DFT results

Q: What does r²SCAN give for a Na–B defect pair (Na_{i}–B_{Si}) in alpha-quartz silica [P3221] (lowest-energy configuration for each charge state) (remark: not checked against measurements)?
A: The relaxation volume in charge state 0 is 0.6 Å3, the biaxial strain coefficient of the formation energy, (001) plane, tensile strain positive, charge state q = 0 is -36 meV/%, the strain sensitivity of the defect formation energy under [100] uniaxial tensile stress, signed minimum over orientations (q = 0) is -42 meV/% and the dE_f/dε for uniaxial stress ∥ [100] (ε > 0 in tension, q = 0, max. over orientations) is 32 meV/%.

Task: estimate the r²SCAN on r²SCAN+rVV10 geometries result for an isolated slab with 6 metal-atom layers built from bulk ferroelectric Pca21 HfO2 in the (100) orientation (Ps ∥ c, 1×2 supercell, clean faces, 1 Zr-for-Hf substitution(s) per 51 Å², located in the middle layers) (remark: not checked against measurements).
Answer: solution energy (taking up monoclinic ZrO2 and giving off monoclinic HfO2) -0.022 eV per Zr and absolute difference in vacuum-level step between the doped and undoped films 0.03 eV

Q: What does r²SCAN give for an O atom (bonded to 2 In and 1 Ga; 3.85 Å from the defect) at an O vacancy holding one H (charge -1; as H on metal; the missing O was bonded to 1 Ga and 2 Zn; nearest metals Zn at 1.6 Å, Ga at 1.6 Å, Zn at 2.6 Å, Zn at 2.7 Å and Zn at 3.4 Å) in amorphous In-Ga-Zn-O (In:Ga:Zn = 2:1:1) (remark: such values missed their lab check; a learned potential made the glass; it may ionize in a larger cell; metals trap two of the electrons, and in HSE06 such forms are almost never as stable as charge +1)?
A: The ¹⁷O QCC (C_Q) is 4.95 MHz and the quadrupolar asymmetry parameter ηQ is 0.77.

Q: What does HSE06 give for a complex of one arsenic vacancy and 2 hydrogen atoms near the interface of Al2O3 on the cation-terminated In0.5Ga0.5As(001) surface (2.0 Å into In0.5Ga0.5As from interface 1 (cation-terminated top (001) face of In0.5Ga0.5As, in contact with Al2O3)) (remark: one site in one model; one charge is only metastable; includes a wider rearrangement of the stack; this method missed its lab check)?
A: The defect transition level (+1/0) above EV of In0.5Ga0.5As is 0.86 eV, the defect transition level (+1/-1) above EV of In0.5Ga0.5As is 0.69 eV and the defect transition level (0/-1) above EV of In0.5Ga0.5As is 0.53 eV.

Q: What does RPBE//rev-vdW-DF2 give for cyclo[C(CH2CH3)(SiI3)CHCHCHCH] on NiSi(010), terminated by both Ni and Si, axes b < a < c (remark: the same calculation in rev-vdW-DF2 missed its lab check; may include a sideways shift of the top layer, which this method favours)?
A: The adsorption energy E_ads (negative = bound) is -0.37 eV and the energy of formation from CH4(g), SiH4(g), HI(g) and H2(g) is 6.19 eV.

Task: estimate the PBEsol ΔSCF on r²SCAN+rVV10 geometries result for a surface O atom (bonded to O and 3 Hf; 2.2 Å below the adsorbate-free surface's top heavy atom) beside reacted F2 (split into 2 × F (on Hf)) on surface-hydroxylated m-HfO2(001) (7.6 OH_br/nm²) (θ = 0.95 nm⁻²) (remark: its lab check passed, but had no case like this; other products may be lower; less sure, as electrons probably drifted into a level that the hole pulls down).
Answer: binding energy Eb of the oxygen 1s level with respect to the vacuum level of the surface without adsorbates (calibrated to one measured line) 537.48 eV and O 1s core-level shift with respect to the substrate line 2.08 eV

Task: estimate the harmonic transition-state theory on rev-vdW-DF2 result for the reaction RuO(EtCp)* → Ru(EtCp)* + O* on Ru(10-15) precovered with 11.8 O per nm² (in-plane cell area 1.35 nm²) (remark: this method missed its lab check on clean surfaces' barriers; the layer rearranges into a higher form than its reference, and a lower one may exist; the search may have missed a lower arrangement of the layer; may be too fast, as any rise to the separated fragments isn't counted).
Answer: log₁₀ of the forward rate constant kf (s⁻¹) at 200 °C 2.4, log₁₀ of the forward rate constant kf (s⁻¹) at 300 °C 4.2 and log₁₀ of the forward rate constant kf (s⁻¹) at 400 °C 5.5

Task: estimate the HSE06 result for a N–Ga defect pair (N_{O}–Ga_{Zr}) in monoclinic zirconia (charge -1, spin 1/2, on the O site with 3 Zr at a mean 2.09 Å, about C1 symmetry, nucleus: O with 4 Zr at 2.13 to 2.30 Å, 3.06 Å from the atom with the most spin) (remark: this charge is never the stable one).
Answer: integrated p spin density inside the atomic PAW sphere 0.008 electrons

Task: estimate the r²SCAN result for an O atom (bonded to 3 In; 2.27 Å from the defect) at interstitial H (charge -1; as a hydroxyl; nearest metals In at 2.5 Å, In at 2.7 Å, In at 2.9 Å, In at 2.9 Å and In at 3.1 Å) in amorphous In2O3 (remark: such values missed their lab check; a learned potential made the glass; the structure isn't a minimum in HSE06; it may ionize in a larger cell; metals trap two of the electrons, and in HSE06 such forms are almost never as stable as charge +1).
Answer: ¹⁷O QCC (C_Q) 4.95 MHz and quadrupolar asymmetry parameter ηQ 0.70

Task: estimate the HSE06 result for a Sn dopant on a P site in gallium phosphide (μ_tot(q = 0) = 1 μB, μ_tot(q = -1) = 0 μB) (remark: from an extrapolated curve; such barriers missed their lab check, and real ones can be far lower).
Answer: electron capture barrier Eb (classical, CCD, initial charge state q = 0) 1.74 eV and classical hole capture barrier at charge -1 from the configuration coordinate diagram 0.23 eV

Q: What does r²SCAN with HSE06 band edges give for a Nb dopant on an Y site in rhombohedral yttrium oxyfluoride [R-3m] (remark: the carriers may be the host's own; a charge may not be stable; a further charge may be stable)?
A: The minimum stable charge q_min is -3 e.

Q: What does r²SCAN+rVV10 give for a surface Cl atom (bonded to Al of the adsorbate; 0.4 Å below the adsorbate-free surface's top heavy atom) beside reacted AlMe2Cl (split into CH3AlCl2 (with Cl from the slab, on Cl) and CH3 (on Si)) on chlorine-passivated Si0.5Ge0.5(100)-2×1 surface (one Cl on each dimer atom) (θ = 0.82 nm⁻²) (remark: one random arrangement of the alloy; other products may be lower)?
A: The surface–adsorbate Cl–Al bond length is 2.17 Å.

Task: estimate the PBEsol + non-self-consistent spin-orbit coupling on rescaled r²SCAN geometries result for a suspended (100)-oriented film, 1.1 nm in thickness, of cubic purple plague [Fm-3m] (conduction along [011] at 300 K, 7 layers of atoms, each face ending in aluminum) (remark: not checked against measurements).
Answer: ballistic Landauer conductance per width 9.50 G₀/nm, ballistic Landauer conductance per cross-sectional area G/A 0.669 ×10¹⁵ S/m², bulk-normalized ballistic conductance per area 1.00 and bulk-normalized conductivity (CRTA, same τ as bulk) 0.809

Task: estimate the PBEsol on HSE06 geometries result for a Li–Pt defect pair (Li_{i}–Pt_{Si}) in silicon (charge -1, spin 1, about Cs symmetry, nucleus: Li with 1 Pt at 2.45 Å and 9 Si at 2.45 to 2.77 Å, part of the defect, 2.45 Å from the atom with the most spin) (remark: the ground state is unsure; sensitive to the k-mesh).
Answer: ⁷Li Fermi contact coupling A_iso 1.18 MHz, anisotropic ⁷Li hyperfine constant b (A∥ = a + 2b) 0.26 MHz, ⁷Li quadrupolar coupling constant CQ 0.16 MHz and N↑ − N↓ in the atom's Voronoi cell 0.026 electrons

Q: What does BEEF-vdW on rev-vdW-DF2 geometries give for an ordered monolayer of the sulfonic acid C4H10O3S (R-SO3H → RSO3* + H*, R = butyl, H* on a surface anion) on bare RuO2(110) (5.1 molecules per nm², 2 per cell) (remark: not checked against measurements; r2SCAN+rVV10's magnetism here may be an artefact)?
A: The surface work function prior to functionalisation is 5.78 eV.

Q: What does LC-ωPBE give for an unsaturated bond on a Si atom bonded to three N atoms, close to the interface of Si3N4 on GaN(1-100) (4.5 Å into the amorphous Si3N4 from interface 1, total charge 0, reaction: Si• + H2 → Si-H + H) (remark: one path at one site in one model; the released atom ends up bonded, not free; not checked against measurements)?
A: The activation energy of the forward reaction is 0.53 eV.

Q: What does HSE06 on r²SCAN geometries give for a hydroxyl's O at interstitial H (charge +1) in amorphous In-Ga-Zn oxide (In:Ga:Zn = 3:1:2) (remark: such values missed their lab check; a learned potential made the glass; some sites aren't minima in HSE06; some sites include a lasting rearrangement of the glass)?
A: The site-averaged ¹⁷O quadrupolar coupling magnitude abs(C_Q) over 6 sites bonded to 3 In is 5.34 MHz.

Task: estimate the rev-vdW-DF2 result for the band of the rock of NH2 bonded to Al (2 modes per cell) at the reacting site before the step N-H* + Hf(NEtMe)4 → N-Hf(NEtMe)3* + HNEtMe on (10-10) surface of AlN with one NH2 group bonded to each outermost aluminum and one hydrogen atom to each outermost nitrogen (in-plane cell area of 0.9 nm²) (remark: less sure, as it couples to atoms that were held).
Answer: intensity-weighted band center in the harmonic approximation 729 cm-1

Q: What does HSE06 on r²SCAN geometries give for an O atom (bonded to 2 Ga and 1 Zn; 2.88 Å from the defect) (the higher in coupling of 2 such) at an O vacancy with one H 4.0 Å away (charge +1; as H on metal; the missing O was bonded to 3 Ga; the metals nearest to the vacant site are Ga at 1.7 Å, Ga at 2.1 Å, Ga at 2.4 Å, Ga at 3.0 Å and Ga at 3.4 Å) in amorphous gallium zinc oxide with an atomic Ga:Zn ratio of 5:1 (remark: such values missed their lab check; a learned potential made the glass; includes a lasting rearrangement of the glass)?
A: The ¹⁷O QCC (C_Q) is 6.27 MHz.

Task: estimate the r²SCAN on HSE06 geometries result for a Ti–Si defect pair (Ti_{Hf}–Si_{Hf}) in tetragonal hafnium silicate [I41/amd] (charge -1, spin 1/2, about Cs symmetry, nucleus: Si with 5 O at 1.69 to 1.94 Å and 1 Si at 2.55 Å, part of the defect, 3.31 Å from the atom with the most spin).
Answer: N↑ − N↓ in the atom's Voronoi cell 0.002 electrons

Task: estimate the RPBE//r²SCAN+rVV10 result for the etch step *RuCl3 + *Cl → RuCl4(g) (the Ru is an adatom, and takes Cl from the terrace) on RuAl(110), terrace coverage 4.0 Cl/nm² (surface area of 1.00 nm² per cell) (remark: not checked against measurements; a structure isn't fully relaxed; its electronic state is in doubt; r2SCAN+rVV10's magnetism here may be an artefact; the open-shell product is less sure).
Answer: Ea,overall (largest rise from any state to a later one, incl. desorption) 3.73 eV

Q: What does RPBE on rescaled r²SCAN geometries give for Cl bound to the B vacancy in hexagonal niobium diboride [P6/mmm] (B vacancy creation plus Cl insertion beside 1 B, chemical potentials set by Cl2 gas and pure boron) (remark: not checked against measurements; the real crystal is probably full of vacancies, unlike this ideal one)?
A: The solution energy E_sol excluding zero-point energy is 8.24 eV and the zero-point-corrected dissolution energy (zero-point term from r²SCAN) is 8.28 eV.

Q: What does r²SCAN+rVV10 give for the reaction Hf* + 4 F* + CH4(g) → Hf vacancy + HfF3(CH3)(g) + HF(g) at a top Hf atom (originally bonded to 6 F) on HfF4(-111) (1.78 nm² cell) (remark: this method missed its lab check on which materials etch)?
A: The overall reaction energy, normalized per atom removed is 5.24 eV.

Q: What does RPBE//rev-vdW-DF2 give for atomic H adsorbed on Si-terminated Mo3Si(110) precovered with 11.8 N per nm² (1.35 nm² cell) (remark: the same calculation in rev-vdW-DF2 missed its lab check on clean surfaces; the surface itself rearranges; the layer rearranges into a higher form than its reference, and a lower one may exist; the layer has a lower arrangement that the search missed; may include a further rebuilding of the surface)?
A: The energy of formation from H2(g) is -0.92 eV and the ΔΔE_ads vs. clean surface (positive = weaker binding) is -0.99 eV.